Simulation summary

Q: What does ωB97M-V/SMD//B3LYP-D4 with 12 explicit outer waters give for the formation of [Ru(C2O4)(H2O)4]⁺ from [Ru(H2O)6]³⁺ and C2O4²⁻ in aqueous solution with release of 2 H2O (ligand, in any protonation state: oxalate) (remark: this method missed its lab check; the method's mean absolute error on like measurements is 1.8 log units)?
A: The lg K for complex formation at 25 °C is 12.3 and the ΔG° of reaction at 25 °C is -70.4 kJ/mol.

Q: What does ωB97M-V/SMD//B3LYP-D4 with 12 explicit outer waters give for the binding of Cl⁻ to [PbCl3(H2O)]⁻ in water to give [PbCl4]²⁻ and H2O (remark: this method missed its lab check; the method's mean absolute error on like measurements is 1.8 log units; a species may have a lower form)?
A: The lg K for complex formation at 25 °C is -0.1 and the ΔG° of reaction at 25 °C is 0.7 kJ/mol.

Task: estimate the ωB97M-V/SMD//B3LYP-D4 with 12 explicit outer waters result for the substitution of H2O in [InCl(H2O)5]²⁺ by Cl⁻ to give [InCl2(H2O)4]⁺ in water (remark: this method missed its lab check; the method's mean absolute error on like measurements is 1.8 log units).
Answer: lg K for complex formation at 25 °C 5.0 and ΔG° of reaction at 25 °C -28.3 kJ/mol

Q: What does ωB97M-V/SMD//B3LYP-D4 with 12 explicit outer waters plus a DLPNO-CCSD(T) correction found without them give for the aqueous equilibrium [In(H2O)6]³⁺ + C3H10N2 ⇌ [In(C3H11N2)(OH)(H2O)4]³⁺ + H2O (ligand, in any protonation state: 1,3-diaminopropane) (remark: the same calculation in ωB97M-V/SMD missed its lab check; the method's mean absolute error on like measurements is 2.3 log units)?
A: The lg K for complex formation at 25 °C is 12.8.